{"formula": "CuLi2PS4", "sg": "No. 82", "xc": "GGA-PBEsol", "formation energy [eV per atom]": -0.75}
{"formula": "TiAl2Si", "sg": "I-4m2", "xc": "RPA@r2SCAN", "formation energy [eV per atom]": -0.37}
{"formula": "Fe3Co4Ga", "sg": "P4/mmm", "xc": "HSE", "formation energy [eV per atom]": -0.40}
{"formula": "VMo", "sg": "Cmmm", "xc": "RPA@r2SCAN", "formation energy [eV per atom]": -0.08}
{"formula": "AlGaCaS4", "sg": "No. 63", "xc": "PET-MAD-S 1.6 (machine-learned potential)", "formation energy [eV per atom]": -1.45}
{"formula": "WRh4", "sg": "I4/mmm", "xc": "LAK", "formation energy [eV per atom]": -0.06}
{"formula": "Zn2MgPd9", "sg": "No. 164", "xc": "GGA-PBEsol", "formation energy [eV per atom]": -0.35}
{"formula": "Sn2AlLiO6", "sg": "No. 146", "xc": "GGA-PBEsol", "formation energy [eV per atom]": -2.13}
{"formula": "Al7Nb", "sg": "No. 225", "xc": "HSE", "remark": "doubtful: it includes the strain energy of another functional's geometry", "formation energy [eV per atom]": -0.11}
{"formula": "BaAuSiGe2", "sg": "I4mm", "xc": "r²SCAN", "formation energy [eV per atom]": -0.45}
{"formula": "Cd2ZnMgTe4", "sg": "No. 8", "xc": "PBEsol+D3(BJ)", "formation energy [eV per atom]": -0.40}
{"formula": "BiInK2I6", "sg": "No. 146", "xc": "r²SCAN", "formation energy [eV per atom]": -1.13}